DFT results

HfH (R-3m); GGA-PBEsol; electron-phonon resistivity at 300 K along the direction of highest conductivity 33.70 μΩ·cm; maximum-to-minimum directional resistivity ratio 1.25; phonon-limited electrical resistivity at 77 K from the Ziman formula 6.95 μΩ·cm; phonon-limited TCR at 300 K 0.38 % per K; Drude transport lifetime τtr at T = 300 K 6.5 fs; plasma frequency (PBEsol) 4.56 eV